Computed values

HSE06 run on TlW3Re3Se8 (space group R3, rhombohedral) finished: volume = 21.7 Å³/atom
r²SCANh run on Zn3ZrTi2N6 (space group P31m, trigonal) finished: volume = 11.1 Å³/atom
r2SCAN run on SrGa6 (space group P4/mmm, tetragonal) finished: volume = 23.5 Å³/atom
r²SCAN+U run on Hf3V4O16 (space group P-1, triclinic), no spin finished: volume = 11.0 Å³/atom